First-principles data

## BaGeAsP (space group #24)
CAM-B3LYP results
remark: doubtful: it includes the strain energy of another functional's geometry
ΔH_mix relative to BaGeP₂ (I4̄2d) and BaGeAs₂ (I4̄2d): 5.855 meV atom⁻¹

## Ba2Ge2AsP3 (space group C2)
CAM-B3LYP results
remark: doubtful: it includes the strain energy of another functional's geometry
ΔH_mix relative to BaGeP₂ (I4̄2d) and BaGeAs₂ (I4̄2d): 1.677 meV atom⁻¹